When Rb2MoOBr5 (I4mm) is calculated with r2SCAN+U+rVV10, the mean local plus induced spin moment per Mo atom is 1 Bohr magnetons.
When orthorhombic CoNb (Pnma) is calculated with r2SCAN (remark: With all its spins parallel, the crystal lies 40 meV per spin above this order in r2SCAN, which is far less than in the model. So its spins don't follow the model, and none of these values can be relied on), the mean local plus induced spin moment per Co atom is 0.73 Bohr magnetons.
When trigonal FeAcN2 (P3121) is calculated with r2SCAN, the mean local plus induced spin moment per Fe atom is 3.87 Bohr magnetons.
When cubic SnCo4Zr (F-43m) is calculated with r2SCAN, the mean local plus induced spin moment per Co atom is 1.5 Bohr magnetons.
When PbPdIrO6 (P-31c) is calculated with r2SCAN, the mean local plus induced spin moment per Ir atom is 2.5 Bohr magnetons.
We ran r2SCAN+U on Na3CoO3 (P-1) and found that its mean local plus induced spin moment per Co atom is 4 Bohr magnetons.
We ran r2SCAN on orthorhombic IrVP (Pnma) (remark: With all its spins parallel, the crystal lies 108 meV per spin above this order in r2SCAN, which is far less than in the model. So its spins don't follow the model, and none of these values can be relied on) and found that its mean local plus induced spin moment per V atom is 1.86 Bohr magnetons.
We ran r2SCAN on rhombohedral OsTlF6 (R-3m) and found that its mean local plus induced spin moment per Os atom is 3 Bohr magnetons.
When tetragonal MnMg30CuO32 (P4/mmm) is calculated with r2SCAN, the mean local plus induced spin moment per Cu atom is 0.72 Bohr magnetons and the mean local plus induced spin moment per Mn atom is 4.71 Bohr magnetons.
When monoclinic RuAgRbBr6 (C2) is calculated with r2SCAN+rVV10, the mean local plus induced spin moment per Ru atom is 2 Bohr magnetons.
When tetragonal TiGeVO6 (P42nm) is calculated with r2SCAN+U, the mean local plus induced spin moment per V atom is 1 Bohr magnetons.
We ran r2SCAN+U on monoclinic NiCu2Tl2F6 (C2/m) and found that its mean local plus induced spin moment per Ni atom is 2 Bohr magnetons.
When tetragonal AlMn2Zr3 (P4/mmm) is calculated with r2SCAN, the mean local plus induced spin moment per Mn atom is 2.76 Bohr magnetons.
When rhombohedral Al2NiSe4 (R-3m) is calculated with r2SCAN, the mean local plus induced spin moment per Ni atom is 1.88 Bohr magnetons.
When monoclinic RuBrCl5 (C2/c) is calculated with r2SCAN+rVV10, the mean local plus induced spin moment per Ru atom is 2 Bohr magnetons.
When orthorhombic CrLaSi (Pnma) is calculated with r2SCAN, the mean local plus induced spin moment per Cr atom is 4.18 Bohr magnetons.
We ran r2SCAN+U on CoSb2O4 (P42/m) and found that its mean local plus induced spin moment per Co atom is 3 Bohr magnetons.
When tetragonal CuBiLaBaO5 (P4mm) is calculated with r2SCAN, the mean local plus induced spin moment per Cu atom is 0.66 Bohr magnetons.
We ran r2SCAN+U on monoclinic MoPaPb2O6 (C2/m) and found that its mean local plus induced spin moment per Mo atom is 3 Bohr magnetons.
We ran r2SCAN+U on tetragonal NiBa2F6 (I4/mmm) and found that its mean local plus induced spin moment per Ni atom is 2 Bohr magnetons.
When monoclinic Ru2NaCsO8 (C2/m) is calculated with r2SCAN, the mean local plus induced spin moment per Ru atom is 1 Bohr magnetons.
When tetragonal In2CoSe4 (I-42m) is calculated with r2SCAN+rVV10, the mean local plus induced spin moment per Co atom is 3 Bohr magnetons.
We ran r2SCAN on orthorhombic GaIrCoY2 (Imm2) and found that its mean local plus induced spin moment per Co atom is 1.02 Bohr magnetons.
When trigonal Rh2BiBa3O9 (P-3m1) is calculated with r2SCAN, the mean local plus induced spin moment per Rh atom is 1.49 Bohr magnetons.